Relaxed structures from a DFT study of a free-standing (111) film of 5 cation layers cut from non-polar orthorhombic (Pbcn) ZrO2; indexed on a 5.0 × 5.6 × 5.2 Å cell, with 4 H2O taken up on each face per 48 Å² cell

They can include metastable forms, forms that only their symmetry keeps from distorting, and reference structures, such as a clean host or a free molecule. Many lattices were held, and may come from another functional. Learned potentials proposed many of the starting structures, and made any amorphous part.

A film (16 H, 48 O and 20 Zr atoms), relaxed in r2SCAN+rVV10:
84
Lattice="7.2216 0 0 -3.5017 6.6749 0 0 0 33.5" pbc="T T F"
O 3.005 4.774 7.017
H 0.747 2.561 7.242
H 2.153 4.387 7.318
H 2.987 5.685 7.335
H -1.983 4.805 7.468
H -0.448 4.413 7.666
H 3.805 3.28 7.787
O -1.131 5.127 7.792
O 0.809 3.272 7.889
H 5.688 1.599 8.413
O 4.106 2.607 8.424
H 2.815 1.486 8.652
O 6.435 1.164 8.87
O 2.098 1.057 9.185
O 0.925 5.559 9.525
Zr 0.677 2.612 9.872
O 4.18 5.264 9.958
Zr -0.988 5.854 9.987
Zr 4.261 3.158 10.403
O -0.961 3.704 10.368
Zr 2.518 6.401 10.362
O 2.257 3.4 10.896
O 4.534 1.236 11.071
O 0.266 1.125 11.29
O -0.841 6.02 12.007
O 2.162 5.887 12.344
O 4.348 3.681 12.51
Zr 4.12 0.674 13.028
O 0.388 3.359 13.057
Zr 2.354 3.983 13.069
Zr 0.477 1.18 13.324
O 2.467 1.808 13.388
Zr -1.242 4.528 13.414
O 5.741 1.506 13.947
O -2.714 5.996 14.127
O 0.237 5.827 14.397
O 2.639 4.1 15.071
O -1.618 3.962 15.373
O 0.614 1.749 15.505
O 3.886 1.434 16.058
Zr 5.872 2.066 16.094
Zr 4.103 5.427 16.088
Zr 2.235 2.569 16.431
Zr 0.47 5.933 16.423
O 2.455 6.564 16.457
O -1.496 6.264 17.002
O 0.753 4.047 17.159
O 3.71 3.894 17.443
O -1.1 2.171 18.114
O 1.852 2.018 18.399
O 0.595 6.491 18.564
Zr 0.372 3.488 19.122
O 3.871 6.182 19.111
Zr 2.131 0.142 19.165
Zr 3.974 4.003 19.447
Zr 5.721 0.645 19.476
O -1.274 4.637 19.47
O 2.004 4.319 20.031
O 4.219 2.115 20.184
O -0.028 1.967 20.499
O 2.355 0.226 21.189
O 5.317 0.069 21.432
O 4.098 4.592 21.619
O 0.12 4.279 22.115
Zr 3.848 1.573 22.156
Zr 2.133 4.861 22.177
Zr 0.152 2.138 22.503
O 2.202 2.724 22.528
Zr -1.512 5.393 22.575
O 5.447 2.383 23.023
O 0.507 0.236 23.289
O 3.381 0.1 23.601
H 0.586 6.305 24.092
O 1.984 5.12 24.203
H 0.357 0.143 24.261
H 5.034 3.773 24.392
O -1.757 4.634 24.529
O 0.426 2.955 24.672
H 1.164 3.613 24.659
H -0.355 3.535 24.834
H 2.544 5.496 24.9
H -2.57 5.573 25.575
O 3.94 6.213 25.87
H 0.604 0.169 26.483

A film (16 H, 48 O and 20 Zr atoms), relaxed in r2SCAN+rVV10:
84
Lattice="7.2216 0 0 -3.5017 6.6749 0 0 0 34.5" pbc="T T F"
H 2.035 1.153 7.018
O 2.417 1.779 7.638
H 1.706 2.42 7.932
H 3.812 2.498 8.608
H -0.51 4.458 8.668
H -2.029 4.382 8.845
O -1.29 5.038 8.83
O 0.892 3.358 8.977
H 1.322 4.22 9.114
H 2.277 1.171 9.246
O 4.37 2.874 9.305
H 5.77 1.688 9.417
O 6.477 1.217 9.905
O 2.128 1.079 10.218
O 0.913 5.61 10.482
Zr 0.649 2.597 10.93
O 4.156 5.271 10.979
Zr -1.013 5.85 11.003
Zr 4.223 3.135 11.331
O -0.984 3.712 11.387
Zr 2.51 6.422 11.352
O 2.257 3.401 11.889
O 4.54 1.252 12.074
O 0.277 1.096 12.323
O -0.837 6.023 13.007
O 2.134 5.878 13.326
O 4.351 3.679 13.478
Zr 4.133 0.675 14.028
O 0.403 3.361 14.042
Zr 2.379 3.989 14.063
Zr 0.496 1.183 14.348
O 2.48 1.811 14.395
Zr -1.242 4.51 14.393
O 5.751 1.507 14.949
O -2.722 5.982 15.115
O 0.229 5.83 15.397
O 2.64 4.1 16.07
O -1.619 3.955 16.359
O 0.622 1.745 16.513
O 3.89 1.437 17.064
Zr 5.875 2.067 17.098
Zr 4.109 5.426 17.08
Zr 2.242 2.575 17.435
Zr 0.474 5.934 17.418
O 2.46 6.564 17.45
O -1.493 6.259 18.002
O 0.753 4.048 18.159
O 3.715 3.9 18.444
O -1.095 2.171 19.118
O 1.855 2.021 19.403
O 0.601 6.497 19.565
Zr 0.373 3.491 20.123
O 3.872 6.19 20.119
Zr 2.135 0.143 20.167
Zr 5.721 0.651 20.486
Zr 3.972 4.012 20.451
O -1.273 4.64 20.471
O 2.002 4.326 21.037
O 4.222 2.126 21.19
O -0.031 1.979 21.509
O 2.36 0.231 22.191
O 5.316 0.077 22.442
O 4.098 4.604 22.625
O 0.118 4.293 23.128
Zr 3.846 1.583 23.163
Zr 2.133 4.869 23.184
Zr 0.146 2.156 23.513
O 2.2 2.734 23.535
Zr -1.516 5.406 23.585
O 5.442 2.397 24.033
O 0.508 0.252 24.295
O 3.38 0.113 24.61
H 0.585 6.317 25.099
O 1.989 5.132 25.21
H 0.358 0.16 25.267
H 5.028 3.792 25.411
O -1.757 4.651 25.542
O 0.424 2.969 25.686
H 1.164 3.625 25.671
H -0.356 3.551 25.847
H 2.546 5.512 25.906
H -2.568 5.598 26.588
O 3.941 6.239 26.879
H 0.608 0.204 27.482
